CHOH(a) → HCO(a) + H(a) on the Mo(321) facet was studied in harmonic transition-state theory on RPBE//rev-vdW-DF2, where its log10 of the rate constant of the forward reaction in s⁻¹ at 200 °C equals 9.5, its log10 of the rate constant of the forward reaction in s⁻¹ at 300 °C equals 10.1, its log10 of the rate constant of the forward reaction in s⁻¹ at 400 °C equals 10.6 and its log10 of the site-normalized backward rate constant in s⁻¹ at unit coverages, 300 °C equals -4.4.

An O atom (bonded to 1 Ga and 2 Zn at 1.89 to 1.95 Å) in a-InGaZnO (In:Ga:Zn = 1:1:2) (defect-free, quenched sample 4) was studied in HSE06 on r²SCAN geometries (remark: such values missed their lab check; a learned potential made the glass), where its ¹⁷O QCC (C_Q) equals 5.06 MHz.

AlHI2(a) → AlI2(a) + H(a) on the Al-terminated (001) face of θ-CuAl2 was studied in optB88-vdW//rev-vdW-DF2 (remark: the same calculation in rev-vdW-DF2 missed its lab check), where its barrier height from the adsorbed reactant to the transition state equals 0.48 eV and its transition-state energy relative to the gas-phase reactant equals -1.58 eV.

gas-phase Mo(CO)4(PF3)⁺ production via e⁻ + Mo(CO)5(PF3) → Mo(CO)4(PF3)⁺ + CO + 2e⁻ was studied in PBE0-D3(BJ)//ωB97X-D3(BJ) (remark: not checked against measurements), where its thermodynamic energy threshold E_thr at 0 K equals 10.11 eV.